r²SCAN+rVV10 run on LaI [P63/mmc], (11-20) surface, 6.0 Å film finished: work function = 2.47 eV
rev-vdW-DF2 run on (100) IrPt surface [C2/m, No. 12], 9.0 Å slab finished: work function = 5.86 eV
GGA-PBEsol run on (11-20) CCr2Ga MAX phase surface, 4.3 Å slab (remark: doubtful) finished: work function = 4.30 eV
GGA-PBE run on (11-20) B2Mn surface [P6/mmm, No. 191], 7.5 Å slab (remark: not the ground state) finished: work function = 5.48 eV [experimental value: B2Mn (P6/mmm): work function 4.14 eV (thermionic emission)]
GGA-PBE run on (100) FeLiP surface [P4/nmm, No. 129], 7.3 Å slab (remark: doubtful) finished: work function = 4.22 eV
GGA-PBEsol run on C14 HfAl2 [P63/mmc], (10-10) surface, 4.5 Å film finished: work function = 3.94 eV
rev-vdW-DF2 run on (110) Al2CuIr surface [Cmme, No. 67], 8.7 Å slab finished: work function = 4.95 eV
GGA-PBEsol run on WGe [P213], (001) surface, 7.5 Å film finished: work function = 4.35 eV